DFT results

We ran HSE06 on r²SCAN+rVV10 geometries on scandium-doped Hf0.5Zr0.5O2 in the polar Pca2_1 phase, Sc on 6.25% of cation sites with compensating V_O on 1.56% of O sites (ε_xx = ε_yy = 0% referred to the polar phase's (001) plane, this phase's own lowest-energy orientation, one SQS realization, Hf15Zr15Sc2O63) (remark: not checked against measurements) and found that its theoretical energy band gap (counting any defect levels) is 5.03 eV.

We ran HSE06 on r²SCAN+rVV10 geometries on gadolinium-doped Hf0.5Zr0.5O2 in the polar Pca2_1 phase, Gd on 6.25% of cation sites with compensating V_O on 1.56% of O sites (0 GPa, one Hf15Zr15Gd2O63 quasirandom supercell, spatially uniform +P to −P switching, cross-plane oxygen motion through Pbcm) (remark: 4f levels left out) and found that its theoretical energy band gap (at the transition state) is 4.89 eV.